DFT results

## Mo thermal ALD on Mo(110) with Mo(C$_6$H$_6$)$_2$ as the precursor and CH$_3$CH(CH$_3$)OH as the co-reactant, doses: 10 Pa for 2 s then 100 Pa for 10 s, with 5 s purges
a mean-field microkinetic model on r²SCAN+rVV10//rev-vdW-DF2 (worse than guessing on published processes) results
remark: this model missed its lab check; the model has no sink for the precursor's carbon, so any that stays limits growth; no growth of Mo, with solid C favoured; that may be false, as this functional puts deposition too far uphill
net Mo atom uptake per ALD cycle at 200 °C: 0.00 atoms/nm²
net Mo atom uptake per ALD cycle at 300 °C: 0.00 atoms/nm²